{"formula": "aqueous cleavage of the Si-H bond of SiF₃-H by HF₂⁻ with NH₄⁺", "case": "3 more waters included explicitly, 1 mol dm⁻³ etchant with its components already associated, proceeds associatively", "xc": "ωB97M-V/SMD//B3LYP-D4", "remark": "this method missed its lab check", "electronic energy of the fourth transition state relative to the separated reactants (Si-F forms and H transfer) [kJ/mol]": -60.1, "electronic energy of the fourth intermediate relative to the separated reactants (adduct) [kJ/mol]": -88.7, "electronic energy of the fifth transition state relative to the separated reactants (Si-H breaks and H transfer) [kJ/mol]": -56.1, "electronic energy of the product complex relative to the separated reactants [kJ/mol]": -176.5}
{"formula": "Si nitride Si-N scission by HF (SiF₃-N(SiH₃)₂ cluster, aqueous phase)", "case": "1 further explicit water, etchant at 1 mol/L, associative path", "xc": "ωB97M-V/SMD//B3LYP-D4", "remark": "this method missed its lab check; no saddle was found, so a constrained structure stands in for it", "electronic energy of the fourth transition state relative to the separated reactants (Si-N breaks) [kJ/mol]": -52.5}